Computed values

compound, symmetry, method, electron band mass [mₑ]
CdNa3K3Cl8, #166, r²SCAN+rVV10, 0.54
SrYAuS3, P21/m, r2SCAN, 0.40
C7H5FO2, #14, r²SCAN+rVV10, 3.80
C20H12Cl2N2, #2, r²SCAN+rVV10, 19.00